DFT results

Within ωB97M-V/SMD//B3LYP-D4, the aqueous hydrolysis of the silicon model compound Si(OH)3-SiF3 at the Si-Si bond (3 further explicit waters, in pure water, associative path) (remark: this method missed its lab check) is found to have a maximum Gibbs energy rise from the reactants or any minimum to a later transition state at 25 °C of 50.6 kJ/mol and a log10 of the per-bond transition state theory rate in s⁻¹ at 25 °C in pure H2O of 3.9.
NH4⁺-assisted cleavage by F⁻ of the Si–Ge bond in a SiH(GeH3)(OH)-GeH3 cluster representing SiGe in water (3 further explicit waters, etchant at 1 mol/L, its parts already together, associative path) was studied in ωB97M-V/SMD//B3LYP-D4 (remark: this method missed its lab check; ωB97M-V's barriers for Ge and SiGe are far above those from measured etch rates), where its maximum Gibbs energy rise from the reactants or any minimum to a later transition state at 25 °C equals 40.5 kJ/mol and its per-bond log10 TST rate (rate in s⁻¹) for 1 M preassociated etchant at T = 25 °C equals 5.7.
the aqueous cleavage of the W-O bond of WO2(OH)-OWO2OH (a cluster model of WO3) by Cl⁻ (3 further explicit waters, etchant at 1 mol/L, a path on which the metal first binds the new group) was studied in ωB97M-V/C-PCM//B3LYP-D4 (remark: this method missed its lab check; rough, as its top isn't a saddle; the metal has fewer neighbors than in many solids, so may react far more easily than its film; the metal may hold too few waters; ωB97M-V's barriers on metals are below measured ones; forms with a further bridge, which can be much lower, were left out), where its maximum Gibbs energy rise from the reactants or any minimum to a later transition state at 25 °C equals 56.4 kJ/mol and its log10 of the per-bond transition state theory rate in s⁻¹ at 25 °C in 1 M etchant equals 2.9.
Within ωB97M-V/SMD//B3LYP-D4, the aqueous cleavage of the Ge-H bond of Ge(SiH3)3-H (a cluster model of SiGe) by HF2⁻ with NH4⁺ (3 further explicit waters, etchant at 1 mol/L, its parts already together, direct path with no adduct) (remark: this method missed its lab check; ωB97M-V's barriers for Ge and SiGe are far above those from measured etch rates) is found to have a maximum Gibbs energy rise from the reactants or any minimum to a later transition state at 25 °C of 135.4 kJ/mol and a per-bond log10 TST rate (rate in s⁻¹) for 1 M preassociated etchant at T = 25 °C of -10.9.
Within r2SCAN-D4/SMD//B3LYP-D4, the reaction of H2SO4 with Ga(OH)2(H2O)–OGa(OH)2(H2O) (model compound for Ga2O3) that cleaves the Ga–O linkage in aqueous solution (3 further explicit waters, etchant at 1 mol/L, its parts already together, a path on which the metal first binds the new group) (remark: this method missed its lab check; the metal has fewer neighbors than in many solids, so may react far more easily than its film; the metal may hold too few waters; ωB97M-V's barriers on metals are below measured ones; forms with a further bridge, which can be much lower, were left out) is found to have a maximum Gibbs energy rise from the reactants or any minimum to a later transition state at 25 °C of 51.7 kJ/mol and a per-bond log10 TST rate (rate in s⁻¹) for 1 M preassociated etchant at T = 25 °C of 3.7.
the aqueous-phase reaction of F⁻ with Si(OH)3-SiH2F (Si cluster model) that breaks the Si-Si bond (3 further explicit waters, etchant at 1 mol/L, associative path) was studied in r2SCAN-D4/SMD//B3LYP-D4 (remark: this method missed its lab check), where its maximum Gibbs energy rise from the reactants or any minimum to a later transition state at 25 °C equals 50.1 kJ/mol and its log10 of the per-bond transition state theory rate in s⁻¹ at 25 °C in 1 M etchant equals 4.0.
Within ωB97M-V/SMD//B3LYP-D4, the aqueous cleavage of the Si-C bond of SiF3-C≡CH (a cluster model of a low-k film, as made or after a plasma) by OH⁻ (3 further explicit waters, etchant at 1 mol/L, associative path) (remark: this method missed its lab check) is found to have a maximum Gibbs energy rise from the reactants or any minimum to a later transition state at 25 °C of 84.0 kJ/mol and a log10 of the per-bond transition state theory rate in s⁻¹ at 25 °C in 1 M etchant of -1.9.
Within ωB97M-V/SMD//B3LYP-D4, the aqueous cleavage of the Sc-N bond of Sc(OH)F(H2O)-NHSc(OH)2(H2O) (a cluster model of ScN) by HCl (3 further explicit waters, etchant at 1 mol/L, its parts already together, a path on which the metal first binds the new group) (remark: this method missed its lab check; the metal has fewer neighbors than in many solids, so may react far more easily than its film; the metal may hold too few waters; ωB97M-V's barriers on metals are below measured ones; forms with a further bridge, which can be much lower, were left out) is found to have a maximum Gibbs energy rise from the reactants or any minimum to a later transition state at 25 °C of 54.3 kJ/mol and a per-bond log10 TST rate (rate in s⁻¹) for 1 M preassociated etchant at T = 25 °C of 3.3.
Within PBE0-D3(BJ)/SMD//B3LYP-D4, the splitting of the silicon model compound SiHF2-SiH3 at the Si-Si bond by the NH2O⁻ anion in water (3 further explicit waters, etchant at 1 mol/L, an alternative to the lowest path found, associative path) (remark: this method missed its lab check; rough, as a constrained structure stands in for a saddle) is found to have a maximum Gibbs energy rise from the reactants or any minimum to a later transition state at 25 °C of 45.8 kJ/mol.
Within LC-ωPBE-D3(BJ)/SMD//B3LYP-D4, acid hydrolysis of the B-O bond in B(OH)2-OSi(OH)3 (a borosilicate glass cluster model) with H3O⁺ in aqueous solution (4 further explicit waters, etchant at 1 mol/L, an alternative to the lowest path found, associative path) (remark: this method missed its lab check; probably too high, as the hydronium must stay beside the bond) is found to have a maximum Gibbs energy rise from the reactants or any minimum to a later transition state at 25 °C of 65.1 kJ/mol.
Within ωB97M-V/C-PCM//B3LYP-D4, the aqueous cleavage of the Si-O bond of Si(OH)3-OH by F⁻ (no further explicit waters, etchant at 1 mol/L, associative path) (remark: this method missed its lab check; with so few waters the barrier may be far off) is found to have a maximum Gibbs energy rise from the reactants or any minimum to a later transition state at 25 °C of 60.2 kJ/mol and a log10 of the per-bond transition state theory rate in s⁻¹ at 25 °C in 1 M etchant of 2.3.
the aqueous cleavage of the Si-H bond of Si-H at a corner of a ten-atom cage cut from silicon and capped with H, as on a (111) face (a cluster model of silicon) by NH2O⁻ (3 further explicit waters, etchant at 1 mol/L, an alternative to the lowest path found, associative path) was studied in ωB97M-V/C-PCM//B3LYP-D4 (remark: this method missed its lab check), where its maximum Gibbs energy rise from the reactants or any minimum to a later transition state at 25 °C equals 104.9 kJ/mol.
Within ωB97M-V/SMD//B3LYP-D4, the aqueous cleavage of the Ge-Si bond of GeH2(SiH3)-SiH3 (a cluster model of SiGe) by water (1 further explicit water, in pure water, direct path with no adduct) (remark: this method missed its lab check; ωB97M-V's barriers for Ge and SiGe are far above those from measured etch rates) is found to have a maximum Gibbs energy rise from the reactants or any minimum to a later transition state at 25 °C of 207.6 kJ/mol and a log10 of the per-bond transition state theory rate in s⁻¹ at 25 °C in pure H2O of -23.6.
Within ωB97M-V/C-PCM//B3LYP-D4, acidic Si–C hydrolysis (cluster: Si(OH)3-CH3, model for: low-k SiCOH, etchant: aq. H3O⁺) (2 further explicit waters, etchant at 1 mol/L, dissociative path) (remark: this method missed its lab check; probably too high, as the hydronium must stay beside the bond) is found to have a maximum Gibbs energy rise from the reactants or any minimum to a later transition state at 25 °C of 158.8 kJ/mol and a log10 of the per-bond transition state theory rate in s⁻¹ at 25 °C in 1 M etchant of -15.0.
the aqueous cleavage of the Si-O bond of SiF2-O in the ring SiF2O(SiH2O) (a cluster model of strained SiO2) by F⁻ (3 further explicit waters, etchant at 1 mol/L, associative path) was studied in ωB97M-V/SMD//B3LYP-D4 (remark: this method missed its lab check; rough, as its top isn't a saddle), where its maximum Gibbs energy rise from the reactants or any minimum to a later transition state at 25 °C equals 33.8 kJ/mol, its log10 of the per-bond transition state theory rate in s⁻¹ at 25 °C in 1 M etchant equals 6.9 and its base-10 logarithm of the second-order rate constant per bond in L/(mol·s) from the Eyring equation at 25 °C and infinite dilution equals 6.9.
Within ωB97M-V/SMD//B3LYP-D4, the aqueous oxidation of the Si-Si bond of SiH(SiH3)(OH)-SiH3 (a cluster model of silicon) by ClO⁻ (3 further explicit waters, etchant at 1 mol/L, a second alternative to the lowest path found, multistep oxidation) (remark: this method missed its lab check; only the oxidant's O transfer was searched, and its Cl transfer may be much faster) is found to have a maximum Gibbs energy rise from the reactants or any minimum to a later transition state at 25 °C of 48.8 kJ/mol.
the cleavage of the Si-N bond in Si(NHSiH3)(NH2)2-NH2 (Si3N4 cluster model) by aqueous HF in the presence of H3PO4 (3 further explicit waters, etchant at 1 mol/L, its parts already together, an alternative to the lowest path found, associative path) was studied in ωB97M-V/C-PCM//B3LYP-D4 (remark: this method missed its lab check; ωB97M-V's Si-N barriers are far below those from measured etch rates), where its maximum Gibbs energy rise from the reactants or any minimum to a later transition state at 25 °C equals 69.2 kJ/mol.
aqueous Si-O hydrolysis of low-k OSG (cluster model Si(CH3)2(OH)-OH) (3 further explicit waters, in pure water, associative path) was studied in PBE0-D3(BJ)/SMD//B3LYP-D4 (remark: this method missed its lab check), where its maximum Gibbs energy rise from the reactants or any minimum to a later transition state at 25 °C equals 132.4 kJ/mol and its log10 of the per-bond transition state theory rate in s⁻¹ at 25 °C in pure H2O equals -10.4.
Within PBE0-D3(BJ)/SMD//B3LYP-D4, the aqueous cleavage of the Si-O bond of SiF3-OSiH3 (a cluster model of SiO2) by F⁻ (1 further explicit water, etchant at 1 mol/L, associative path) (remark: this method missed its lab check; with so few waters the barrier may be far off) is found to have an effective activation Gibbs energy at 25 °C (maximum rise above the lowest preceding minimum, reactants and off-path minima included) of 73.2 kJ/mol and a log10 of the per-bond transition state theory rate in s⁻¹ at 25 °C in 1 M etchant of 0.0.
the aqueous Sn(OH)2F-OSn(OH)3 + HF2⁻ reaction (Sn–O cleavage, SnO2 cluster model) (3 further explicit waters, etchant at 1 mol/L, an alternative to the lowest path found, a path on which the metal first binds the new group) was studied in ωB97M-V/C-PCM//B3LYP-D4 (remark: this method missed its lab check; the metal has fewer neighbors than in many solids, so may react far more easily than its film; the metal may hold too few waters; ωB97M-V's barriers on metals are below measured ones; forms with a further bridge, which can be much lower, were left out), where its maximum Gibbs energy rise from the reactants or any minimum to a later transition state at 25 °C equals 79.7 kJ/mol.
the aqueous cleavage of the Si-O bond of Si(GeH3)3-OH (a cluster model of SiGe) by HF with H3O⁺ (3 further explicit waters, etchant at 1 mol/L, its parts already together, associative path) was studied in r2SCAN-D4/SMD//B3LYP-D4 (remark: this method missed its lab check; rough, as its top isn't a saddle), where its maximum Gibbs energy rise from the reactants or any minimum to a later transition state at 25 °C equals 54.6 kJ/mol and its per-bond log10 TST rate (rate in s⁻¹) for 1 M preassociated etchant at T = 25 °C equals 3.2.
H3O⁺-assisted hydrolysis of SiH(GeH3)2–GeH3 (a cluster mimicking SiGe) at the Si–Ge bond in water (3 further explicit waters, etchant at 1 mol/L, direct path with no adduct) was studied in PBE0-D3(BJ)/SMD//B3LYP-D4 (remark: this method missed its lab check; probably too high, as the hydronium must stay beside the bond; ωB97M-V's barriers for Ge and SiGe are far above those from measured etch rates), where its maximum Gibbs energy rise from the reactants or any minimum to a later transition state at 25 °C equals 170.7 kJ/mol and its log10 of the per-bond transition state theory rate in s⁻¹ at 25 °C in 1 M etchant equals -17.1.
the aqueous cleavage of the Si-H bond of SiH(CH3)2-H (a cluster model of hydrogen-rich SiC or SiCO) by water (3 further explicit waters, in pure water, direct path with no adduct) was studied in LC-ωPBE-D3(BJ)/SMD//B3LYP-D4 (remark: this method missed its lab check), where its maximum Gibbs energy rise from the reactants or any minimum to a later transition state at 25 °C equals 147.3 kJ/mol and its log10 of the per-bond transition state theory rate in s⁻¹ at 25 °C in pure H2O equals -13.0.
neutral hydrolysis in water of the Si–C linkage in Si(OH)3–C6H5 (cluster model of a low-k film as made or after plasma exposure) (3 further explicit waters, in pure water, direct path with no adduct) was studied in PBE0-D3(BJ)/SMD//B3LYP-D4 (remark: this method missed its lab check), where its maximum Gibbs energy rise from the reactants or any minimum to a later transition state at 25 °C equals 160.0 kJ/mol and its log10 of the per-bond transition state theory rate in s⁻¹ at 25 °C in pure H2O equals -15.2.
aqueous cleavage of the Ge-O bond in Ge(GeH3)2(OH)-OGeH3 (cluster model of germanium's native oxide) by H3PO4 (3 further explicit waters, etchant at 1 mol/L, associative path) was studied in ωB97M-V/SMD//B3LYP-D4 (remark: this method missed its lab check), where its maximum Gibbs energy rise from the reactants or any minimum to a later transition state at 25 °C equals 39.4 kJ/mol, its log10 of the per-bond transition state theory rate in s⁻¹ at 25 °C in 1 M etchant equals 5.9 and its base-10 logarithm of the second-order rate constant per bond in L/(mol·s) from the Eyring equation at 25 °C and infinite dilution equals 5.9.
Within LC-ωPBE-D3(BJ)/SMD//B3LYP-D4, aqueous-phase Si–P bond scission in the cluster model SiF3–PH2 of P-doped Si, etchant OH⁻ (3 further explicit waters, etchant at 1 mol/L, associative path) (remark: this method missed its lab check) is found to have a maximum Gibbs energy rise from the reactants or any minimum to a later transition state at 25 °C of 68.6 kJ/mol and a log10 of the per-bond transition state theory rate in s⁻¹ at 25 °C in 1 M etchant of 0.8.
Ga-O bond breaking by F⁻(aq) in Ga2O3 modeled as a Ga(OH)2(H2O)-OGa(OH)2(H2O) cluster (3 further explicit waters, etchant at 1 mol/L, a path on which the metal first binds the new group) was studied in ωB97M-V/C-PCM//B3LYP-D4 (remark: this method missed its lab check; the metal has fewer neighbors than in many solids, so may react far more easily than its film; the metal may hold too few waters; ωB97M-V's barriers on metals are below measured ones; forms with a further bridge, which can be much lower, were left out), where its maximum Gibbs energy rise from the reactants or any minimum to a later transition state at 25 °C equals 21.6 kJ/mol and its log10 of the per-bond transition state theory rate in s⁻¹ at 25 °C in 1 M etchant equals 9.0.
H2O2 oxidation of the Si–H bond of the Si model cluster SiH(SiH3)2–H in water (2 further explicit waters, etchant at 1 mol/L, an alternative to the lowest path found, one-step oxidation) was studied in PBE0-D3(BJ)/SMD//B3LYP-D4 (remark: this method missed its lab check; a closed shell was kept, though an open one is lower), where its maximum Gibbs energy rise from the reactants or any minimum to a later transition state at 25 °C equals 142.6 kJ/mol.
Within ωB97M-V/SMD//B3LYP-D4, the aqueous cleavage of the Si-Si bond of Si(OH)3-Si(OH)3 (a cluster model of silicon) by HF (3 further explicit waters, etchant at 1 mol/L, associative path) (remark: this method missed its lab check) is found to have a maximum Gibbs energy rise from the reactants or any minimum to a later transition state at 25 °C of 79.5 kJ/mol, a log10 of the per-bond transition state theory rate in s⁻¹ at 25 °C in 1 M etchant of -1.1 and a base-10 logarithm of the second-order rate constant per bond in L/(mol·s) from the Eyring equation at 25 °C and infinite dilution of -1.1.
Ge-H cleavage, GeH2(SiH3)-H cluster for SiGe, water assisted by NH3, aqueous (3 further explicit waters, etchant at 1 mol/L, direct path with no adduct) was studied in ωB97M-V/C-PCM//B3LYP-D4 (remark: this method missed its lab check; ωB97M-V's barriers for Ge and SiGe are far above those from measured etch rates), where its maximum Gibbs energy rise from the reactants or any minimum to a later transition state at 25 °C equals 156.2 kJ/mol and its log10 of the per-bond transition state theory rate in s⁻¹ at 25 °C in 1 M etchant equals -14.6.
the aqueous reaction in which the HO2⁻ anion oxidizes the silicon–germanium bond of the SiGe model cluster SiH2(GeH3)-GeH3 (2 further explicit waters, etchant at 1 mol/L, multistep oxidation) was studied in ωB97M-V/C-PCM//B3LYP-D4 (remark: this method missed its lab check; ωB97M-V's barriers for Ge and SiGe are far above those from measured etch rates), where its maximum Gibbs energy rise from the reactants or any minimum to a later transition state at 25 °C equals 41.8 kJ/mol and its log10 of the per-bond transition state theory rate in s⁻¹ at 25 °C in 1 M etchant equals 5.5.
Within r2SCAN-D4/SMD//B3LYP-D4, the aqueous Hf(OH)3-OHf(OH)3 + HF2⁻ reaction (Hf–O cleavage, HfO2 cluster model) (3 further explicit waters, etchant at 1 mol/L, a path on which the metal first binds the new group) (remark: this method missed its lab check; the metal has fewer neighbors than in many solids, so may react far more easily than its film; the metal may hold too few waters; ωB97M-V's barriers on metals are below measured ones; forms with a further bridge, which can be much lower, were left out) is found to have a maximum Gibbs energy rise from the reactants or any minimum to a later transition state at 25 °C of 56.6 kJ/mol and a log10 of the per-bond transition state theory rate in s⁻¹ at 25 °C in 1 M etchant of 2.9.